DFT results

- tetragonal ZnMn<sub>6</sub>GeN<sub>2</sub> (#123), nonmagnetic calculation: DFT-r2SCAN D<sub>calc</sub> 7.98 g/cm3, cohesive energy E<sub>c</sub> 3.30 eV per atom
- monoclinic ordered Sr<sub>0.5</sub>Ca<sub>0.5</sub>O<sub>2</sub> (#5): DFT-r2SCAN D<sub>calc</sub> 3.83 g/cm3, ΔE vs. competing phases 18 meV/atom, cohesive energy E<sub>c</sub> 4.65 eV per atom
- hexagonal PtRu<sub>3</sub> (#187): DFT-r2SCAN D<sub>calc</sub> 14.81 g/cm3, ΔE vs. competing phases 22 meV/atom, cohesive energy E<sub>c</sub> 6.14 eV per atom, density of states at the Fermi level 0.76 per eV per atom
- orthorhombic Cr<sub>2</sub>VC<sub>2</sub> (#63): DFT-r2SCAN D<sub>calc</sub> 6.18 g/cm3, ΔE vs. competing phases 79 meV/atom, density of states at the Fermi level 0.60 per eV per atom
- Ba3Si2As4 (C2/c): DFT-r2SCAN D<sub>calc</sub> 4.61 g/cm3, ΔE vs. competing phases -13 meV/atom, cohesive energy E<sub>c</sub> 3.99 eV per atom
- orthorhombic Ir<sub>2</sub>W (#62): DFT-r2SCAN D<sub>calc</sub> 21.50 g/cm3, ΔE vs. competing phases -22 meV/atom, cohesive energy E<sub>c</sub> 7.77 eV per atom, density of states at the Fermi level 0.25 per eV per atom
- orthorhombic potassium metaphosphate (#62): DFT-r2SCAN D<sub>calc</sub> 2.43 g/cm3, ΔE vs. competing phases 13 meV/atom, cohesive energy E<sub>c</sub> 4.99 eV per atom [lab value: KPO3 (phase not stated): density = 2.45 g/cm³ (293 K)]
- monoclinic ordered GeTe<sub>0.75</sub>S<sub>0.25</sub> (#7): r²SCAN+rVV10 D<sub>calc</sub> 5.62 g/cm3, ΔE vs. competing phases 65 meV/atom, cohesive energy E<sub>c</sub> 3.42 eV per atom